Simulation summary

rhombohedral MoSeTe in R3m / DFT (r2SCAN) / average electron effective mass 0.50 mₑ
tetragonal CsPbBr₂Cl in P4/mmm / DFT (PBE) / volume 41.4 Å³ per atom
TaWS₄, ultrathin sheet / DFT (r2SCAN) / lattice parameter along the a axis 3.268 Å / unit cell dimension b 5.679 Å / average nearest-neighbor distance 2.426 Å / separation of the outermost nuclei along the surface normal 3.115 Å / mean interatomic distance between sulfur and its 3 nearest neighbouring atoms 2.439 Å
orthorhombic Ru₂CuAl in Pmn2₁ / DFT (LDA) (remark: doubtful: it includes the strain energy of another functional's geometry) / heat of formation -0.09 eV/atom
gamma-TiCu in P4/nmm, (001) surface, 11.8 Å film / DFT (PBE) / surface formation energy 2.52 J/m2
orthorhombic palladium monosilicide(001) slab, 9.1 Å slab / r2SCAN+rVV10+SOC (remark: doubtful) / average DOS within approximately ±0.2 eV of the Fermi level 0.426 states/eV per atom
GaAlP2 in R3m, (11-20) surface, 7.8 Å film / DFT (PBE) / EA 4.22 eV
trigonal SnSi₂CGe₂ in P3m1 / PET-OMat-S (machine-learned potential) / C44 45.60 GPa / isotropic Poisson ratio (VRH) 0.230 / HV (empirical estimate) 8.022 GPa / longitudinal acoustic velocity (polycrystalline average) 5.734 km/s / speed of sound (shear waves, polycrystal) 3.397 km/s / elastic Debye temperature θD 412.9 K
Cd2SeTe in P-4m2, neutral Te-on-Se antisite, 32-atom cell, from the pure elements / DFT (LDA) (remark: doubtful: it includes the strain energy of another functional's geometry) / defect formation energy 0.08 eV
Sr3ZrSn2O9 in Cmmm / DFT (r2SCAN) / average electron effective mass 0.33 mₑ
orthorhombic ruthenium diboride, neutral boron self-interstitial (Bᵢ), Ru-rich environment, 24 atoms per supercell / SevenNet-0 (machine-learned potential) / defect formation energy 2.29 eV
Hg4TeSO8 in P2 / DFT (PBEsol) (remark: doubtful: it includes the strain energy of another functional's geometry) / heat of formation -0.75 eV/atom
CaCl₂ (calcium chloride), (111) thin film, ~8 Å thick, outermost Cl replaced by F / DFT (r2SCAN) / calculated direct gap Eg,dir 5.718 eV
Ga₂AlNP₂, (010) thin film, thickness ≈ 7 Å, indices referred to the ordered cell / HSE06@PBE / calculated direct gap Eg,dir 2.599 eV
rhombohedral LuSc₃Ga₂Al₂O₁₂ in R3 / SevenNet-0 (machine-learned potential) / shear modulus (VRH average) 78.43 GPa / VRH Young's modulus 203.8 GPa / C11 317.8 GPa / C12 154.5 GPa / C13 98.76 GPa / C33 224.9 GPa
Ta5NbN6 in Pmm2, neutral Nb-on-Ta antisite (site 1 of 3), 24-atom cell / DFT (r2SCAN) / average outward breathing displacement of the defect's nearest neighbours 0.010 Å / maximum host-atom displacement 0.011 Å
Ni (nickel), (101̄0) thin film, ~9 Å thick / revPBE / average DOS within approximately ±0.2 eV of the Fermi level 1.874 states/eV per atom / spin polarization around the Fermi energy -81.66 % / maximum local spin moment 0.720 μB
rhombohedral ordered PbS₀.₇₅Se₀.₂₅(101̄0) slab in R3̄m, 6.2 Å slab / PW91 (remark: doubtful: it includes the strain energy of another functional's geometry) / surface formation energy 0.40 J/m2
orthorhombic TiSi (titanium monosilicide) in Cmmm, (100) surface, 7.2 Å slab / DFT (PBEsol) / surface formation energy 1.74 J/m2
monoclinic PtNiCu₂(010) slab in C2/m, 3.9 Å slab / PET-OMat-S (machine-learned potential) / surface formation energy 1.99 J/m2
monoclinic TaNb₂P₃ in Cc / DFT (PBEsol) / heat of formation -1.08 eV/atom
MnVN2 in R-3m, (11-20) surface, 5.8 Å film / DFT (PBE) / net spin moment 0.64 Bohr magnetons per atom
Cs3RbBr2I2 in I4mm / PET-OMat-S (machine-learned potential) / bulk modulus B0 11 GPa
rhombohedral ScIn₃O₆ in R3, neutral indium-site vacancy (VIn) (site 1 of 3), supercell of 30 atoms / DFT (PBE) / calculated largest eigenvalue gap in the neighborhood of the Fermi level 1.790 eV / calculated HOMO-LUMO gap 0.000 eV
hexagonal ScCd₃(0001) slab in P6₃/mmc, 7.2 Å slab / DFT (r2SCAN) (remark: doubtful) / average DOS within approximately ±0.2 eV of the Fermi level 0.406 states/eV per atom
beta-InGaO₃(100) slab, 12.7 Å slab / TPSS / EA 4.67 eV
monoclinic HfAl₃ (hafnium trialuminide) in C2/m / LAK / average DOS within approximately ±0.4 eV of the Fermi level 0.246 states/eV per atom
Li2O in Fm-3m, (111) surface, 8.0 Å film / DFT (r2SCAN) / IP 4.13 eV
orthorhombic ordered In₀.₂₅Al₀.₇₅Sb in Pmm2 / PBE+D3(BJ) (remark: doubtful: it includes the strain energy of another functional's geometry) / heat of formation -0.06 eV/atom
trigonal ordered Ge₀.₅SiSn₀.₅C in P3m1 / PET-MAD-S 1.6 (machine-learned potential) / heat of formation 0.45 eV/atom
orthorhombic ordered TaW₀.₅Mo₀.₅Al₆ in Pmmm, neutral aluminum-site vacancy (VAl) (site 2 of 6), supercell of 32 atoms / DFT (PBE) (remark: doubtful) / average DOS within approximately ±0.4 eV of the Fermi level 0.292 states/eV per atom
3R-MoS2 in R3m, sheet, 3 layers / r2SCAN+rVV10 / orientationally averaged effective hole mass (harmonic average) 0.724 mₑ